First-principles data

Formula  System  Functional  Remark  Result
amorphous SiO2 terminated by -OSi(CH₃)₃ at 2.1 nm⁻² and -OH at 2.1 nm⁻²  etch step (*O)3Si(OSi(CH3)3) + HF(g) + HF(g) → (*O)2SiF(OSi(CH3)3) + *OH + HF(g) (HF breaking the Si-O back bond, with a second HF as the proton's relay), scission of the 1.66 Å bond at the Si with starting Si-O bonds of 1.60, 1.60, 1.66 and 1.66 Å, in-plane cell area 1.45 nm²  RPBE//r2SCAN+rVV10  not checked against measurements; a better way to the gas may need less; one patch of a glass that a learned potential made; one site of one small amorphous model; the reference surface relaxed to a lower form  desorption energy of the gas-phase product 0.28 eV
β-Si3N4(0001) surface with 6.0 NH2 groups and 6.0 NH groups per nm²  etch step (*N)SiF3 + PF3(g) → *N(PF2) + SiF4(g) (PF3 breaking the last Si-N back bond; once the site has reacted with 2 HF), A_cell = 1.50 nm²  RPBE//r2SCAN+rVV10  not checked against measurements; a better way to the gas may need less  desorption energy of the gas-phase product -0.43 eV
W(110) with 0.9 F per nm² on its terrace  etch step *WF5 + *F → WF6(g) (the W is an adatom, and takes F from the terrace), 1.13 nm² cell  rev-vdW-DF2//r2SCAN+rVV10  not checked against measurements  product desorption energy 1.58 eV
H/Si0.5Ge0.5(100)-(2×1) at a coverage of one H on each dimer atom  etch step (*Ge)2(*SiH)Ge• + Cl2(g) → (*Ge)2(*SiH)GeCl + Cl(g) (the dangling bond taking Cl from Cl2), A_cell = 1.22 nm²  RPBE//r2SCAN+rVV10  not checked against measurements; one random arrangement of the alloy; other bonds change too  desorption energy of the gas-phase product 1.32 eV
hydroxylated α-Al2O3(0001), with 5.1 terminal OH and 5.1 bridging OH per nm²  reaction O-H* + GaMe3 → O-GaMe2* + CH4 (first ligand exchange), 1.37 nm² cell  RPBE//r2SCAN+rVV10  not checked against measurements; includes a rearrangement after desorption  desorption energy of the gas-phase product 0.01 eV
clean (-111)-oriented slab of monoclinic ZrO2  etch step *OH + *OH → *O + H2O(g) (H2O forming from OH and a neighbouring OH; once the site has reacted with 2 HCl), 1.33 nm² slab cell  r2SCAN+rVV10  not checked against measurements; a better way to the gas may need less  product desorption energy 2.04 eV
Si(100)-(2×1), with one Cl on each dimer atom  etch step (*Ge)SiCl3 + *Si-Cl → *Ge-*Si + SiCl4(g), where the two that stay were already bonded before the step (SiCl4 leaving, with a neighbour's Cl; once the site has reacted with 2 Cl2; Ge in place of two of the site's Si neighbours), 1.18 nm² cell  rev-vdW-DF2//r2SCAN+rVV10  r2SCAN+rVV10 missed its lab check on desorption; a better way to the gas may need less; includes the strain of a crowded layer  product desorption energy -0.06 eV
bare rutile SnO2(110)  etch step *OH + *OH → *O + H2O(g) (H2O forming from OH and a neighbouring OH; once the site has reacted with 2 HCl), 1.29 nm² cell  r2SCAN+rVV10  not checked against measurements; a better way to the gas may need less; sensitive to the slab's thickness  desorption energy of the gas-phase product 2.03 eV